1. rubidium magnesium silver telluride (RbMgAgTe2) (I-4m2), +1% uniaxial strain along [001], other dimensions held: PET-OMat-S (machine-learned potential) elastic strain energy 0.297 meV/atom, uniaxial stress σ (positive in tension) 0.284 GPa
2. scandium gallium aluminum nitride (ScGaAl2N4) (P3m1), -0.5% uniaxial strain along [0001]: r²SCAN elastic strain energy 0.282 meV/atom, uniaxial stress σ (positive in tension) -1.298 GPa
3. SrGaB2O6 (R-3), +0.5% biaxial strain in the (0001) plane: PET-OMat-S (machine-learned potential) elastic strain energy 0.410 meV/atom, average in-plane normal stress (+ tensile, − compressive) 1.110 GPa
4. B2NP (P3m1), +3% biaxial strain in the (10-10) plane: PBEsol elastic strain energy 26.95 meV/atom, average in-plane normal stress (+ tensile, − compressive) 15.77 GPa
5. CrB-type nickel monoboride, -4.5% uniaxial strain along [010], other dimensions held: MACE-MPA-0 (machine-learned potential) elastic strain energy 28.93 meV/atom, uniaxial stress σ (positive in tension) -27.63 GPa
6. copper tin telluride (Cu2SnTe3) (Imm2), +3% biaxial strain in the (010) plane, other dimensions held: HSE12s elastic strain energy 16.66 meV/atom, average in-plane normal stress (+ tensile, − compressive) 2.832 GPa
7. AlBNAs (R3m), -2% biaxial strain in the (11-20) plane: PET-OMAD-S (machine-learned potential) elastic strain energy 10.29 meV/atom, average in-plane normal stress (+ tensile, − compressive) -7.001 GPa
8. AlB3P2As2 (P3m1), +2% biaxial strain in the (0001) plane: HSEsol elastic strain energy 10.23 meV/atom, average in-plane normal stress (+ tensile, − compressive) 5.673 GPa
9. cesium tin mercury bromide (Cs2SnHgBr6) (R-3), +2.4% biaxial strain in the (0001) plane: vdW-DF elastic strain energy 4.600 meV/atom, average in-plane normal stress (+ tensile, − compressive) 0.794 GPa
10. rock-salt sodium bromide (Fm-3m), +2.25% shear strain between [110] and [001]: WC elastic strain energy 0.376 meV/atom, σ_shear 0.202 GPa
11. AgAuBr2Cl2 (P-1), -4.5% biaxial strain in the (001) plane, other dimensions held: rVV10 elastic strain energy 20.17 meV/atom, average in-plane normal stress (+ tensile, − compressive) -3.192 GPa
12. chalcopyrite MgSiAs2 (I-42d), -0.8% biaxial strain in the (100) plane: r²SCAN elastic strain energy 0.961 meV/atom, average in-plane normal stress (+ tensile, − compressive) -0.814 GPa
13. delafossite silver gallium oxide (R-3m), -3% biaxial strain in the (0001) plane, other dimensions held: vdW-DF-C09 elastic strain energy 24.18 meV/atom, average in-plane normal stress (+ tensile, − compressive) -11.44 GPa
14. magnesium mercury zinc selenide (MgHgZnSe3) (P3m1), -3% biaxial strain in the (11-20) plane, other dimensions held: r²SCAN+D4 elastic strain energy 19.07 meV/atom, average in-plane normal stress (+ tensile, − compressive) -4.142 GPa
15. intermetallic FeRu3Ga12 (Amm2), +3.6% biaxial strain in the (001) plane: PBEsol elastic strain energy 29.57 meV/atom, average in-plane normal stress (+ tensile, − compressive) 7.366 GPa
16. RbCl2F (P4/mmm), +1% uniaxial strain along [100], other dimensions held: vdW-DF-C09 elastic strain energy 0.299 meV/atom, uniaxial stress σ (positive in tension) 0.377 GPa
17. Mn2P (I4/mcm), +2.4% shear strain between [001] and [110]: PET-OMAD-S (machine-learned potential) elastic strain energy 2.208 meV/atom, σ_shear 2.923 GPa
18. FrAgCu2Se2 (C2/m), -1% biaxial strain in the (010) plane: PBEsol elastic strain energy 0.669 meV/atom, average in-plane normal stress (+ tensile, − compressive) -0.371 GPa
19. AuIn2 (Fm-3m), +0.8% uniaxial strain along [111]: PET-OMAD-S (machine-learned potential) elastic strain energy 0.199 meV/atom, uniaxial stress σ (positive in tension) 0.353 GPa
20. Hg5SSeTe3 (R3m), -1% uniaxial strain along [0001]: Stillinger-Weber (force field) elastic strain energy 0.505 meV/atom, uniaxial stress σ (positive in tension) -0.524 GPa
21. wurtzite gallium phosphide, +1.5% biaxial strain in the (10-10) plane, other dimensions held: r²SCAN elastic strain energy 6.031 meV/atom, average in-plane normal stress (+ tensile, − compressive) 3.075 GPa
22. titanium dioxide-B, +0.5% uniaxial strain along [010]: Buckingham (force field) elastic strain energy 0.280 meV/atom, uniaxial stress σ (positive in tension) 1.469 GPa
23. AuInTe2 (P1), +1.6% biaxial strain in the (001) plane: r²SCAN+SOC elastic strain energy 2.464 meV/atom, average in-plane normal stress (+ tensile, − compressive) 0.752 GPa
24. moganite (silica), +1.5% biaxial strain in the (010) plane, other dimensions held: MACE-MPA-0 (machine-learned potential) elastic strain energy 2.366 meV/atom, average in-plane normal stress (+ tensile, − compressive) 2.097 GPa
25. Mg2Cd3S4Se (Imm2), +1.5% biaxial strain in the (001) plane, other dimensions held: r²SCAN elastic strain energy 4.239 meV/atom, average in-plane normal stress (+ tensile, − compressive) 1.753 GPa
26. lead magnesium tin telluride (Pb2MgSnTe4) (R3m), +2% biaxial strain in the (11-20) plane, other dimensions held: LDA elastic strain energy 7.978 meV/atom, average in-plane normal stress (+ tensile, − compressive) 1.863 GPa
27. In3Ga2As4Sb (R3m), +1% biaxial strain in the (0001) plane: r²SCAN elastic strain energy 2.028 meV/atom, average in-plane normal stress (+ tensile, − compressive) 1.162 GPa
28. SnGeSeTe (P2_1/m), +1% uniaxial strain along [010]: rVV10 elastic strain energy 0.357 meV/atom, uniaxial stress σ (positive in tension) 0.402 GPa
29. fcc gold, +1% uniaxial strain along [110]: MACE-MPA-0 (machine-learned potential) elastic strain energy 0.299 meV/atom, uniaxial stress σ (positive in tension) 0.510 GPa
30. RbSnInBr4Cl2 (C2), -2.4% biaxial strain in the (001) plane, other dimensions held: PBEsol elastic strain energy 5.224 meV/atom, average in-plane normal stress (+ tensile, − compressive) -1.001 GPa
31. Hg3ZnSeTe3 (Pmm2), +2.4% biaxial strain in the (001) plane, other dimensions held: rev-vdW-DF2 elastic strain energy 9.709 meV/atom, average in-plane normal stress (+ tensile, − compressive) 1.793 GPa
32. delafossite silver aluminate (R-3m), -1% biaxial strain in the (0001) plane: r²SCAN elastic strain energy 2.991 meV/atom, average in-plane normal stress (+ tensile, − compressive) -4.138 GPa